Relaxed structures from a DFT study of F at the coincidence interface of Cu(111) with N-terminated WC-type TaN(0001)

They can include metastable forms and reference structures, such as a clean host or a free molecule. Learned potentials proposed many of the starting structures, and made any amorphous part.

A periodic cell (Cu83FN36Ta27), relaxed in r2SCAN with the first 30 atoms held:
147
Lattice="7.5849 4.3791 0 -7.5849 4.3791 0 0 0 23.9352" pbc="T T T"
Ta 0.839 1.458 19.832
Ta -1.682 2.921 19.832
Ta 3.375 2.921 19.832
Ta -4.218 4.385 19.832
Ta 0.839 4.386 19.832
Ta 5.896 4.386 19.832
Ta -1.69 5.837 19.832
Ta 3.367 5.837 19.832
Ta 0.846 7.3 19.832
N -3.373 2.922 20.979
N 1.684 2.921 20.979
N -0.844 7.301 20.979
N -0.844 1.462 21.097
N -5.901 4.381 21.088
N -0.844 4.381 21.088
N 4.212 4.381 21.088
N -3.372 5.841 21.097
N 1.684 5.841 21.097
Cu 0.449 0.778 22.65
Cu -0.899 2.923 22.65
Cu 4.158 2.923 22.65
Cu -4.611 5.063 22.65
Cu 0.446 5.063 22.65
Cu 5.502 5.063 22.65
Cu -2.079 5.157 22.65
Cu 2.977 5.157 22.65
Cu 1.63 7.302 22.65
Cu -3.373 2.922 22.855
Cu 1.684 2.921 22.855
Cu -0.844 7.301 22.855
Cu -2.108 2.184 0.841
Cu 0.393 2.211 0.839
Cu 2.95 2.184 0.841
Cu -5.906 4.394 0.774
Cu -3.362 4.411 0.838
Cu -0.849 4.396 0.774
Cu 1.695 4.41 0.837
Cu 4.209 4.394 0.774
Cu 6.752 4.412 0.837
Cu -2.134 6.591 0.841
Cu 0.423 6.563 0.841
Cu 2.923 6.589 0.841
Cu -0.855 1.49 2.901
Cu 1.672 1.482 2.881
Cu -4.649 3.682 2.883
Cu -2.112 3.68 2.882
Cu 0.406 3.685 2.879
Cu 2.947 3.68 2.881
Cu 5.468 3.685 2.884
Cu -3.381 5.869 2.903
Cu -0.855 5.863 2.886
Cu 1.677 5.865 2.905
Cu 4.201 5.861 2.886
Cu 0.419 8.057 2.882
Cu 0.408 0.772 4.944
Cu -0.856 2.966 4.947
Cu 1.676 2.965 4.941
Cu 4.208 2.967 4.947
Cu -4.647 5.153 4.947
Cu -2.118 5.154 4.95
Cu -3.382 2.961 4.951
Cu 2.941 5.149 4.956
Cu 0.411 5.151 4.953
Cu 5.47 5.155 4.955
Cu -0.849 7.342 4.955
Cu 1.675 7.338 4.952
Cu -2.114 2.246 7.024
Cu 0.389 2.251 6.991
Cu 2.952 2.252 7.003
Cu -5.915 4.427 6.987
Cu -3.387 4.439 7.015
Cu -0.86 4.437 6.998
Cu 1.671 4.439 7.022
Cu 4.209 4.44 7.005
Cu 6.73 4.439 7.029
Cu -2.114 6.626 7.015
Cu 0.414 6.615 7.032
Cu 2.934 6.608 7.019
Cu 1.603 1.554 8.954
Cu -4.673 3.662 9.028
Cu -0.861 1.514 9.145
Cu -2.116 3.727 9.075
Cu 0.381 3.72 9.064
Cu 2.947 3.749 9.063
Cu 5.44 3.713 9.084
Cu -3.325 5.928 9.079
Cu -0.85 5.874 9.083
Cu 4.217 5.894 9.084
Cu 0.411 8.099 9.075
Cu 1.663 5.908 9.159
F -4.789 5.331 10.543
Cu -3.42 3.003 10.996
Cu 1.649 2.978 10.984
Cu -0.851 7.343 11.001
Cu 0.429 0.791 11.232
Cu 4.169 2.946 11.231
Cu -0.929 2.968 11.198
Cu 0.432 5.106 11.211
Cu 5.492 5.111 11.205
Cu -2.116 5.216 11.235
Cu 2.963 5.196 11.2
Cu 1.619 7.357 11.243
N -0.846 1.474 12.762
N -5.943 4.348 12.785
N -0.839 4.388 12.765
N 4.209 4.395 12.755
N 1.679 5.841 12.774
N -3.321 5.858 12.785
N -3.377 2.933 12.858
N 1.688 2.922 12.857
N -0.843 7.301 12.884
Ta 0.849 1.453 14.002
Ta -1.681 2.917 14.018
Ta 3.379 2.913 14.002
Ta -4.224 4.399 13.967
Ta 0.845 4.377 14.02
Ta 5.898 4.386 14.016
Ta -1.679 5.832 14.03
Ta 3.374 5.835 14.02
Ta 0.849 7.29 14.032
N -0.841 1.459 15.504
N -3.369 2.918 15.503
N 1.69 2.916 15.507
N -5.896 4.379 15.505
N -0.839 4.374 15.509
N 4.216 4.378 15.503
N -3.37 5.837 15.505
N 1.69 5.834 15.511
N -0.843 7.302 15.521
Ta 0.845 1.459 16.922
Ta -1.685 2.919 16.924
Ta 3.372 2.918 16.921
Ta -4.213 4.379 16.916
Ta 0.845 4.377 16.926
Ta 5.9 4.38 16.925
Ta -1.685 5.839 16.928
Ta 3.373 5.839 16.924
Ta 0.844 7.299 16.928
N -0.842 1.461 18.344
N -3.372 2.922 18.336
N 1.686 2.92 18.337
N -5.898 4.381 18.341
N -0.842 4.38 18.344
N 4.214 4.38 18.343
N -3.373 5.839 18.343
N 1.686 5.839 18.345
N -0.843 7.3 18.34

A periodic cell (Cu83FN36Ta27), relaxed in r2SCAN with the first 30 atoms held:
147
Lattice="7.5849 4.3791 0 -7.5849 4.3791 0 0 0 23.9352" pbc="T T T"
Ta 0.839 1.458 19.832
Ta -1.682 2.921 19.832
Ta 3.375 2.921 19.832
Ta -4.218 4.385 19.832
Ta 0.839 4.386 19.832
Ta 5.896 4.386 19.832
Ta -1.69 5.837 19.832
Ta 3.367 5.837 19.832
Ta 0.846 7.3 19.832
N -3.373 2.922 20.979
N 1.684 2.921 20.979
N -0.844 7.301 20.979
N -0.844 1.462 21.097
N -5.901 4.381 21.088
N -0.844 4.381 21.088
N 4.212 4.381 21.088
N -3.372 5.841 21.097
N 1.684 5.841 21.097
Cu 0.449 0.778 22.65
Cu -0.899 2.923 22.65
Cu 4.158 2.923 22.65
Cu -4.611 5.063 22.65
Cu 0.446 5.063 22.65
Cu 5.502 5.063 22.65
Cu -2.079 5.157 22.65
Cu 2.977 5.157 22.65
Cu 1.63 7.302 22.65
Cu -3.373 2.922 22.855
Cu 1.684 2.921 22.855
Cu -0.844 7.301 22.855
Cu -2.102 2.169 0.839
Cu 0.397 2.195 0.843
Cu 2.954 2.168 0.843
Cu -5.902 4.38 0.775
Cu -3.359 4.396 0.84
Cu -0.845 4.379 0.775
Cu 1.698 4.395 0.843
Cu 4.212 4.379 0.775
Cu 6.756 4.395 0.84
Cu 0.425 6.547 0.84
Cu -2.13 6.575 0.841
Cu 2.926 6.573 0.84
Cu -0.848 1.458 2.907
Cu 1.679 1.453 2.887
Cu -2.103 3.65 2.881
Cu 2.954 3.649 2.886
Cu -4.641 3.654 2.883
Cu 0.416 3.654 2.888
Cu 5.472 3.654 2.884
Cu -3.373 5.838 2.906
Cu -0.848 5.832 2.884
Cu 1.682 5.84 2.907
Cu 4.208 5.832 2.883
Cu 0.426 8.028 2.883
Cu -3.369 2.92 4.946
Cu -0.841 7.3 4.949
Cu 0.42 0.732 4.954
Cu -0.841 2.92 4.953
Cu 1.687 2.92 4.957
Cu 4.216 2.919 4.954
Cu -4.633 5.112 4.953
Cu -2.104 5.108 4.953
Cu 0.424 5.111 4.955
Cu 2.948 5.111 4.952
Cu 5.475 5.109 4.954
Cu 1.688 7.304 4.953
Cu -2.102 2.189 7.018
Cu 0.421 2.187 7.033
Cu 2.96 2.191 7.032
Cu -5.897 4.382 6.998
Cu -3.366 4.384 7.017
Cu -0.839 4.382 6.998
Cu 1.687 4.387 7.032
Cu 4.217 4.382 7
Cu 6.737 4.386 7.018
Cu -2.103 6.561 7.018
Cu 0.434 6.575 7.018
Cu 2.95 6.572 7.017
Cu 1.703 1.385 9.049
Cu 0.351 3.679 9.05
Cu 3.011 3.701 9.05
Cu -0.855 1.455 9.126
Cu 5.459 3.635 9.068
Cu -4.645 3.652 9.068
Cu -2.097 3.662 9.068
Cu -3.354 5.832 9.126
Cu -0.815 5.832 9.067
Cu 4.222 5.83 9.069
Cu 1.689 5.858 9.126
Cu 0.42 8.057 9.067
F 1.686 2.92 10.502
Cu -3.369 2.923 10.99
Cu -0.841 7.303 10.988
Cu 0.445 0.777 11.217
Cu -0.931 2.918 11.217
Cu 4.168 2.918 11.217
Cu -4.584 5.036 11.216
Cu 0.452 5.072 11.216
Cu 5.508 5.064 11.181
Cu -2.076 5.161 11.182
Cu 2.994 5.192 11.217
Cu 1.631 7.301 11.182
N -0.831 1.47 12.749
N -5.899 4.391 12.741
N -0.835 4.378 12.741
N 4.206 4.378 12.741
N -3.385 5.849 12.749
N 1.685 5.827 12.748
N -3.372 2.922 12.868
N 1.685 2.922 12.937
N -0.843 7.3 12.86
Ta 0.847 1.466 14.005
Ta -1.687 2.922 14.019
Ta 3.365 2.924 14.004
Ta -4.214 4.38 14.019
Ta 0.844 4.374 14.005
Ta 5.894 4.392 14.006
Ta -1.693 5.831 14.006
Ta 3.371 5.842 14.019
Ta 0.855 7.3 14.005
N -0.845 1.461 15.501
N -3.372 2.921 15.511
N 1.685 2.921 15.542
N -5.9 4.38 15.501
N -0.845 4.381 15.5
N 4.214 4.383 15.5
N -3.371 5.84 15.501
N 1.685 5.842 15.501
N -0.843 7.3 15.495
Ta 0.842 1.461 16.926
Ta -1.686 2.921 16.923
Ta 3.371 2.921 16.926
Ta -4.215 4.381 16.923
Ta 0.841 4.382 16.927
Ta 5.899 4.38 16.92
Ta -1.686 5.842 16.92
Ta 3.37 5.841 16.923
Ta 0.841 7.3 16.92
N -0.844 1.461 18.344
N -3.372 2.921 18.337
N 1.685 2.921 18.34
N -5.901 4.38 18.343
N -0.845 4.382 18.343
N 4.214 4.381 18.343
N -3.371 5.841 18.344
N 1.684 5.842 18.344
N -0.844 7.3 18.337

A periodic cell (Cu83FN36Ta27), relaxed in r2SCAN with the first 30 atoms held:
147
Lattice="7.5849 4.3791 0 -7.5849 4.3791 0 0 0 23.9352" pbc="T T T"
Ta 0.839 1.458 19.832
Ta -1.682 2.921 19.832
Ta 3.375 2.921 19.832
Ta -4.218 4.385 19.832
Ta 0.839 4.386 19.832
Ta 5.896 4.386 19.832
Ta -1.69 5.837 19.832
Ta 3.367 5.837 19.832
Ta 0.846 7.3 19.832
N -3.373 2.922 20.979
N 1.684 2.921 20.979
N -0.844 7.301 20.979
N -0.844 1.462 21.097
N -5.901 4.381 21.088
N -0.844 4.381 21.088
N 4.212 4.381 21.088
N -3.372 5.841 21.097
N 1.684 5.841 21.097
Cu 0.449 0.778 22.65
Cu -0.899 2.923 22.65
Cu 4.158 2.923 22.65
Cu -4.611 5.063 22.65
Cu 0.446 5.063 22.65
Cu 5.502 5.063 22.65
Cu -2.079 5.157 22.65
Cu 2.977 5.157 22.65
Cu 1.63 7.302 22.65
Cu -3.373 2.922 22.855
Cu 1.684 2.921 22.855
Cu -0.844 7.301 22.855
Cu -2.097 2.176 0.84
Cu 0.404 2.203 0.845
Cu 2.959 2.175 0.84
Cu -5.897 4.386 0.774
Cu -3.351 4.403 0.839
Cu -0.84 4.386 0.778
Cu 1.703 4.401 0.841
Cu 4.216 4.386 0.773
Cu 6.761 4.403 0.838
Cu -2.125 6.58 0.842
Cu 0.43 6.554 0.841
Cu 2.93 6.581 0.841
Cu -0.836 1.474 2.906
Cu 1.692 1.466 2.887
Cu -4.63 3.666 2.878
Cu -2.093 3.661 2.887
Cu 0.426 3.667 2.891
Cu 2.965 3.661 2.884
Cu 5.483 3.668 2.879
Cu -0.838 5.845 2.889
Cu 4.218 5.845 2.881
Cu -3.363 5.851 2.903
Cu 1.691 5.851 2.905
Cu 0.436 8.041 2.88
Cu 0.438 0.745 4.945
Cu 4.238 2.935 4.95
Cu 2.97 5.13 4.942
Cu 1.702 7.319 4.948
Cu -3.357 2.936 4.953
Cu -0.827 2.94 4.959
Cu 1.707 2.936 4.955
Cu -4.613 5.125 4.952
Cu -2.093 5.128 4.95
Cu 0.435 5.13 4.96
Cu 5.493 5.13 4.951
Cu -0.825 7.322 4.952
Cu -2.077 2.218 7.029
Cu 0.433 2.199 7.003
Cu 2.978 2.21 7.021
Cu -5.881 4.399 6.988
Cu -3.345 4.403 7.026
Cu -0.822 4.4 7.006
Cu 1.711 4.417 6.997
Cu 4.236 4.404 6.986
Cu 6.758 4.415 7.021
Cu -2.082 6.581 7.022
Cu 0.444 6.585 7.027
Cu 2.96 6.582 7.019
Cu 1.736 1.391 9.06
Cu -0.855 1.476 9.14
Cu -4.64 3.667 9.059
Cu -2.074 3.695 9.079
Cu 3.046 3.716 9.055
Cu 5.472 3.668 9.062
Cu -0.816 5.837 9.069
Cu -3.357 5.864 9.131
Cu 1.696 5.896 9.137
Cu 4.235 5.865 9.069
Cu 0.422 8.07 9.068
F 0.792 3.471 9.196
Cu -3.404 2.953 10.99
Cu 1.583 2.998 10.987
Cu -0.863 7.325 10.989
Cu 0.423 0.804 11.201
Cu 4.114 2.946 11.198
Cu -4.632 5.103 11.197
Cu 5.487 5.08 11.192
Cu -2.101 5.182 11.183
Cu 2.957 5.191 11.199
Cu 1.621 7.33 11.192
Cu -0.993 2.93 11.262
Cu 0.393 5.161 11.256
N -5.903 4.385 12.746
N 4.211 4.386 12.747
N -3.372 5.85 12.748
N -0.845 1.47 12.765
N 1.685 2.92 12.84
N -0.848 4.382 12.75
N 1.688 5.842 12.763
N -3.367 2.925 12.869
N -0.848 7.305 12.865
Ta 0.841 1.458 14.012
Ta -1.685 2.923 14.025
Ta 3.376 2.925 14.009
Ta -4.218 4.387 14.012
Ta 0.84 4.386 14.013
Ta 5.896 4.388 14.015
Ta -1.689 5.838 14.015
Ta 3.37 5.84 14.015
Ta 0.846 7.302 14.016
N -0.843 1.462 15.506
N -3.373 2.923 15.511
N 1.685 2.922 15.502
N -5.899 4.382 15.501
N -0.844 4.383 15.504
N 4.213 4.383 15.502
N -3.372 5.843 15.501
N 1.684 5.842 15.505
N -0.843 7.302 15.509
Ta 0.842 1.463 16.922
Ta -1.687 2.922 16.926
Ta 3.37 2.922 16.921
Ta -4.215 4.382 16.923
Ta 0.842 4.382 16.922
Ta 5.899 4.381 16.924
Ta -1.686 5.842 16.923
Ta 3.37 5.842 16.924
Ta 0.841 7.301 16.924
N -0.843 1.462 18.344
N -3.372 2.922 18.338
N 1.685 2.922 18.337
N -5.9 4.382 18.342
N -0.843 4.382 18.343
N 4.213 4.381 18.342
N -3.372 5.842 18.343
N 1.684 5.841 18.344
N -0.844 7.301 18.338

A periodic cell (Cu83FN36Ta27), relaxed in r2SCAN with the first 30 atoms held:
147
Lattice="7.5849 4.3791 0 -7.5849 4.3791 0 0 0 23.9352" pbc="T T T"
Ta 0.839 1.458 19.832
Ta -1.682 2.921 19.832
Ta 3.375 2.921 19.832
Ta -4.218 4.385 19.832
Ta 0.839 4.386 19.832
Ta 5.896 4.386 19.832
Ta -1.69 5.837 19.832
Ta 3.367 5.837 19.832
Ta 0.846 7.3 19.832
N -3.373 2.922 20.979
N 1.684 2.921 20.979
N -0.844 7.301 20.979
N -0.844 1.462 21.097
N -5.901 4.381 21.088
N -0.844 4.381 21.088
N 4.212 4.381 21.088
N -3.372 5.841 21.097
N 1.684 5.841 21.097
Cu 0.449 0.778 22.65
Cu -0.899 2.923 22.65
Cu 4.158 2.923 22.65
Cu -4.611 5.063 22.65
Cu 0.446 5.063 22.65
Cu 5.502 5.063 22.65
Cu -2.079 5.157 22.65
Cu 2.977 5.157 22.65
Cu 1.63 7.302 22.65
Cu -3.373 2.922 22.855
Cu 1.684 2.921 22.855
Cu -0.844 7.301 22.855
Cu -2.103 2.17 0.839
Cu 0.398 2.197 0.839
Cu 2.955 2.171 0.838
Cu -5.901 4.381 0.774
Cu -3.358 4.397 0.838
Cu -0.845 4.381 0.774
Cu 1.7 4.397 0.838
Cu 4.212 4.381 0.774
Cu 6.756 4.397 0.839
Cu 0.425 6.549 0.838
Cu -2.129 6.575 0.839
Cu 2.926 6.577 0.839
Cu -0.843 1.463 2.902
Cu 1.683 1.457 2.879
Cu -4.64 3.659 2.884
Cu -2.101 3.653 2.88
Cu 0.419 3.658 2.88
Cu 2.957 3.653 2.882
Cu 5.475 3.657 2.88
Cu -3.371 5.843 2.9
Cu -0.846 5.834 2.883
Cu 1.685 5.842 2.9
Cu 4.21 5.836 2.881
Cu 0.428 8.031 2.88
Cu 0.431 0.734 4.946
Cu -3.371 2.929 4.94
Cu -0.836 2.932 4.946
Cu 1.7 2.931 4.94
Cu -4.627 5.117 4.949
Cu -2.103 5.116 4.949
Cu 0.428 5.119 4.95
Cu 5.481 5.115 4.948
Cu -0.836 7.297 4.94
Cu 1.694 7.304 4.95
Cu 4.221 2.925 4.95
Cu 2.953 5.115 4.951
Cu -2.142 2.225 6.97
Cu 0.477 2.221 6.963
Cu 2.967 2.192 7.023
Cu 6.746 4.335 6.97
Cu -5.884 4.382 6.999
Cu -3.364 4.397 7.023
Cu -0.835 4.397 6.999
Cu 1.685 4.397 7.023
Cu 4.214 4.383 7
Cu -2.109 6.571 7.024
Cu 0.442 6.578 7.024
Cu 2.952 6.564 7.025
F -0.813 1.482 8.578
Cu 1.729 1.447 9.078
Cu -4.651 3.649 9.071
Cu 5.448 3.633 9.077
Cu -2.106 3.697 9.077
Cu 0.413 3.664 9.078
Cu 2.96 3.676 9.072
Cu -3.366 5.844 9.147
Cu -0.823 5.83 9.071
Cu 1.69 5.845 9.146
Cu 4.221 5.829 9.078
Cu 0.438 8.042 9.079
Cu -3.366 2.927 10.993
Cu 1.688 2.922 10.993
Cu -0.843 7.305 10.993
Cu 0.441 0.786 11.194
Cu -0.893 2.911 11.193
Cu 4.173 2.929 11.207
Cu -4.615 5.074 11.206
Cu -2.077 5.148 11.207
Cu 0.455 5.053 11.204
Cu 5.52 5.074 11.19
Cu 2.992 5.17 11.205
Cu 1.621 7.307 11.205
N -0.844 1.463 12.737
N -5.894 4.38 12.759
N -0.843 4.39 12.759
N 4.208 4.38 12.759
N -3.372 5.842 12.761
N 1.685 5.842 12.755
N -3.372 2.922 12.868
N 1.685 2.923 12.868
N -0.844 7.302 12.868
Ta 0.84 1.457 14.013
Ta -1.68 2.923 14.013
Ta 3.374 2.921 14.017
Ta -4.214 4.385 14.018
Ta 0.839 4.385 14.014
Ta 5.896 4.386 14.013
Ta -1.689 5.839 14.018
Ta 3.37 5.837 14.014
Ta 0.847 7.303 14.014
N -0.843 1.462 15.5
N -3.371 2.921 15.51
N 1.684 2.921 15.51
N -5.9 4.381 15.504
N -0.843 4.382 15.505
N 4.213 4.382 15.505
N -3.372 5.841 15.507
N 1.685 5.841 15.503
N -0.843 7.302 15.51
Ta 0.842 1.462 16.923
Ta -1.686 2.921 16.923
Ta 3.37 2.921 16.925
Ta -4.214 4.381 16.925
Ta 0.842 4.381 16.924
Ta 5.899 4.381 16.923
Ta -1.686 5.842 16.925
Ta 3.371 5.841 16.924
Ta 0.842 7.301 16.924
N -0.844 1.462 18.344
N -3.372 2.921 18.338
N 1.684 2.921 18.338
N -5.901 4.381 18.343
N -0.844 4.381 18.343
N 4.213 4.381 18.343
N -3.372 5.841 18.345
N 1.684 5.841 18.344
N -0.844 7.301 18.338

A periodic cell (Cu84FN36Ta27), relaxed in r2SCAN with the first 30 atoms held:
148
Lattice="7.5849 4.3791 0 -7.5849 4.3791 0 0 0 23.9352" pbc="T T T"
Ta 0.839 1.458 19.832
Ta -1.682 2.921 19.832
Ta 3.375 2.921 19.832
Ta -4.218 4.385 19.832
Ta 0.839 4.386 19.832
Ta 5.896 4.386 19.832
Ta -1.69 5.837 19.832
Ta 3.367 5.837 19.832
Ta 0.846 7.3 19.832
N -3.373 2.922 20.979
N 1.684 2.921 20.979
N -0.844 7.301 20.979
N -0.844 1.462 21.097
N -5.901 4.381 21.088
N -0.844 4.381 21.088
N 4.212 4.381 21.088
N -3.372 5.841 21.097
N 1.684 5.841 21.097
Cu 0.449 0.778 22.65
Cu -0.899 2.923 22.65
Cu 4.158 2.923 22.65
Cu -4.611 5.063 22.65
Cu 0.446 5.063 22.65
Cu 5.502 5.063 22.65
Cu -2.079 5.157 22.65
Cu 2.977 5.157 22.65
Cu 1.63 7.302 22.65
Cu -3.373 2.922 22.855
Cu 1.684 2.921 22.855
Cu -0.844 7.301 22.855
Cu -2.117 2.194 0.83
Cu 0.382 2.223 0.826
Cu 2.94 2.193 0.829
Cu -5.916 4.405 0.76
Cu -3.372 4.422 0.821
Cu -0.859 4.407 0.761
Cu 1.685 4.422 0.823
Cu 4.199 4.404 0.76
Cu 6.742 4.424 0.823
Cu -2.145 6.602 0.826
Cu 0.414 6.574 0.829
Cu 2.91 6.601 0.825
Cu -0.875 1.514 2.879
Cu 1.649 1.505 2.854
Cu -4.67 3.705 2.853
Cu -2.131 3.703 2.852
Cu 0.387 3.709 2.856
Cu 2.926 3.699 2.853
Cu 5.447 3.707 2.858
Cu -3.402 5.89 2.873
Cu -0.874 5.888 2.858
Cu 1.656 5.889 2.878
Cu 4.18 5.881 2.854
Cu 0.398 8.082 2.855
Cu 0.377 0.81 4.909
Cu -3.411 2.993 4.899
Cu -0.889 3.004 4.913
Cu 1.642 2.995 4.905
Cu 4.176 2.994 4.907
Cu -4.679 5.186 4.902
Cu -2.147 5.189 4.902
Cu 0.381 5.194 4.916
Cu 2.909 5.173 4.906
Cu 5.436 5.188 4.915
Cu -0.874 7.381 4.916
Cu 1.643 7.375 4.912
Cu -5.964 4.496 6.938
Cu -3.421 4.491 6.945
Cu -0.902 4.5 6.946
Cu 4.169 4.467 6.95
Cu 2.894 6.619 6.929
Cu -2.166 2.29 6.971
Cu 0.349 2.297 6.956
Cu 2.893 2.289 6.955
Cu 1.622 4.481 6.963
Cu 6.691 4.495 6.977
Cu -2.136 6.678 6.95
Cu 0.382 6.676 7.004
Cu -4.747 3.625 8.841
Cu 1.585 1.621 8.994
Cu -2.152 3.78 8.986
Cu 0.306 3.8 8.98
Cu 2.88 3.798 8.99
Cu 5.432 3.792 9.013
Cu 4.162 5.913 9.028
Cu -3.373 6.058 8.965
Cu 0.371 8.19 9.037
Cu -0.931 1.61 9.076
Cu 1.599 5.941 9.123
Cu -0.903 5.958 9.057
F -4.246 4.742 10.449
Cu 1.519 3.238 10.902
Cu -3.384 2.939 10.98
Cu -0.914 7.484 10.987
Cu 0.292 0.96 11.092
Cu -0.974 3.134 11.138
Cu 4.128 3.189 11.056
Cu 5.447 5.234 11.198
Cu 0.344 5.286 11.205
Cu 2.874 5.32 11.181
Cu -2.108 5.394 11.214
Cu 1.514 7.462 11.188
Cu -5.025 5.819 11.838
N -0.821 1.454 12.766
N 1.694 2.914 12.832
N -5.902 4.305 12.805
N -0.845 4.373 12.767
N 4.208 4.364 12.763
N -3.298 5.806 12.825
N 1.696 5.836 12.776
N -3.373 2.921 12.864
N -0.833 7.29 12.875
Ta 0.85 1.44 14.042
Ta -1.674 2.907 14.009
Ta 3.392 2.907 14.046
Ta -4.208 4.374 14.044
Ta 0.846 4.375 14.009
Ta 5.901 4.379 14.014
Ta -1.659 5.832 14.044
Ta 3.381 5.825 14.015
Ta 0.843 7.275 14.039
N -0.838 1.453 15.507
N -3.362 2.908 15.514
N 1.692 2.912 15.512
N -5.897 4.371 15.525
N -0.833 4.37 15.51
N 4.22 4.374 15.509
N -3.362 5.834 15.529
N 1.691 5.828 15.511
N -0.838 7.295 15.528
Ta 0.847 1.455 16.931
Ta -1.681 2.914 16.925
Ta 3.375 2.915 16.932
Ta -4.209 4.374 16.934
Ta 0.848 4.372 16.925
Ta 5.903 4.375 16.927
Ta -1.681 5.834 16.935
Ta 3.375 5.834 16.927
Ta 0.847 7.293 16.934
N -0.842 1.459 18.346
N -3.368 2.916 18.34
N 1.687 2.918 18.341
N -5.897 4.377 18.347
N -0.84 4.376 18.345
N 4.216 4.378 18.346
N -3.369 5.837 18.349
N 1.687 5.835 18.346
N -0.841 7.298 18.342

A periodic cell (Cu84FN36Ta27), relaxed in r2SCAN with the first 30 atoms held:
148
Lattice="7.5849 4.3791 0 -7.5849 4.3791 0 0 0 23.9352" pbc="T T T"
Ta 0.839 1.458 19.832
Ta -1.682 2.921 19.832
Ta 3.375 2.921 19.832
Ta -4.218 4.385 19.832
Ta 0.839 4.386 19.832
Ta 5.896 4.386 19.832
Ta -1.69 5.837 19.832
Ta 3.367 5.837 19.832
Ta 0.846 7.3 19.832
N -3.373 2.922 20.979
N 1.684 2.921 20.979
N -0.844 7.301 20.979
N -0.844 1.462 21.097
N -5.901 4.381 21.088
N -0.844 4.381 21.088
N 4.212 4.381 21.088
N -3.372 5.841 21.097
N 1.684 5.841 21.097
Cu 0.449 0.778 22.65
Cu -0.899 2.923 22.65
Cu 4.158 2.923 22.65
Cu -4.611 5.063 22.65
Cu 0.446 5.063 22.65
Cu 5.502 5.063 22.65
Cu -2.079 5.157 22.65
Cu 2.977 5.157 22.65
Cu 1.63 7.302 22.65
Cu -3.373 2.922 22.855
Cu 1.684 2.921 22.855
Cu -0.844 7.301 22.855
Cu -2.106 2.171 0.829
Cu 0.395 2.195 0.825
Cu 2.954 2.171 0.828
Cu -5.903 4.382 0.76
Cu -3.357 4.4 0.828
Cu -0.847 4.379 0.762
Cu 1.698 4.396 0.828
Cu 4.208 4.383 0.763
Cu 6.753 4.399 0.823
Cu 0.424 6.548 0.823
Cu -2.133 6.578 0.825
Cu 2.921 6.578 0.826
Cu -0.853 5.831 2.85
Cu 0.422 8.032 2.848
Cu -0.852 1.463 2.873
Cu 1.68 1.458 2.854
Cu 0.413 3.648 2.857
Cu -4.642 3.662 2.854
Cu -2.107 3.653 2.867
Cu 2.95 3.654 2.865
Cu 5.465 3.661 2.851
Cu -3.372 5.847 2.883
Cu 1.677 5.841 2.874
Cu 4.196 5.842 2.859
Cu 0.419 0.738 4.898
Cu -3.384 2.934 4.925
Cu -0.847 2.914 4.92
Cu 1.685 2.916 4.922
Cu 4.215 2.933 4.923
Cu -4.627 5.124 4.908
Cu -2.105 5.118 4.925
Cu 0.414 5.093 4.894
Cu 2.932 5.121 4.923
Cu 5.456 5.125 4.895
Cu -0.852 7.302 4.889
Cu 1.685 7.308 4.899
Cu -5.866 4.414 6.915
Cu 6.693 4.421 6.903
Cu 0.422 6.514 6.894
Cu -2.119 2.206 6.972
Cu 0.42 2.182 6.992
Cu 2.969 2.203 6.989
Cu -3.368 4.406 6.988
Cu -0.847 4.364 6.956
Cu 1.678 4.376 6.977
Cu 4.197 4.405 6.954
Cu -2.106 6.579 6.988
Cu 2.931 6.581 6.997
Cu 0.394 7.992 8.698
Cu -4.65 3.663 9.038
Cu -2.121 3.685 9.012
Cu 0.406 3.664 9.033
Cu 2.971 3.685 9.003
Cu 5.438 3.672 9.009
Cu -0.843 5.802 9.011
Cu 4.239 5.846 9.034
Cu -0.851 1.507 9.074
Cu 1.708 1.486 9.051
Cu 1.7 5.827 9.101
Cu -3.374 5.857 9.123
F 0.429 8.25 10.614
Cu -3.338 2.934 10.977
Cu 1.751 3.092 10.962
Cu -1.102 7.142 11.001
Cu -0.933 3.059 11.112
Cu 3.083 5.123 11.141
Cu 4.129 2.919 11.191
Cu -4.638 5.075 11.203
Cu -2.174 5.115 11.193
Cu 0.434 5.111 11.19
Cu 5.543 5.123 11.19
Cu 1.895 7.132 11.309
Cu 0.505 1.253 11.397
N -0.853 1.465 12.797
N -5.862 4.401 12.802
N -0.85 4.379 12.762
N 4.204 4.389 12.757
N -3.379 5.839 12.782
N 1.662 5.843 12.787
N -3.363 2.928 12.875
N 1.68 2.922 12.863
N -0.849 7.291 12.876
Ta -1.678 2.921 14.026
Ta 3.378 2.921 14.02
Ta -4.211 4.386 14.038
Ta 0.84 4.378 14.018
Ta 5.902 4.379 14.02
Ta -1.685 5.834 14.024
Ta 3.364 5.836 14.018
Ta 0.843 7.318 14.021
Ta 0.844 1.461 14.058
N -0.844 1.461 15.519
N -3.371 2.918 15.52
N 1.686 2.924 15.517
N -5.897 4.384 15.524
N -0.842 4.381 15.511
N 4.213 4.381 15.505
N -3.37 5.844 15.518
N 1.687 5.841 15.509
N -0.842 7.302 15.518
Ta 0.843 1.463 16.938
Ta -1.686 2.921 16.93
Ta 3.371 2.923 16.928
Ta -4.213 4.381 16.933
Ta 0.843 4.382 16.927
Ta 5.899 4.381 16.929
Ta -1.685 5.842 16.929
Ta 3.371 5.841 16.926
Ta 0.842 7.301 16.93
N -0.845 1.462 18.348
N -3.372 2.92 18.341
N 1.686 2.923 18.342
N -5.9 4.38 18.348
N -0.843 4.381 18.345
N 4.213 4.382 18.345
N -3.371 5.842 18.347
N 1.685 5.841 18.346
N -0.844 7.301 18.34
